Simulation summary

Task: estimate the rev-vdW-DF2 result for the transition-state structure for F diffusing into the Mo(111) slab (end states: most stable surface site and most stable subsurface site down to 2.15 Å, moving atom: the most weakly adsorbed of 3 F per cell (5.8 nm⁻²), others remain adsorbed).
Answer: vibrational frequency of F in the fixed host (lower of two modes across the path) 239 cm⁻¹ and vibrational frequency of F in the fixed host (higher of two modes across the path) 481 cm⁻¹

Q: What does r2SCAN give for one fluorine atom introduced into the amorphous Cu50Ta50 structure (single supercell, lowest-energy position, d(Ta) = 2.14, 2.17, 2.24, 2.53 Å) (remark: a learned potential made the glass)?
A: The vibrational frequency of F in the fixed host (lowest of three modes) is 236 cm⁻¹, the vibrational frequency of F in the fixed host (middle of three modes) is 309 cm⁻¹ and the vibrational frequency of F in the fixed host (highest of three modes) is 337 cm⁻¹.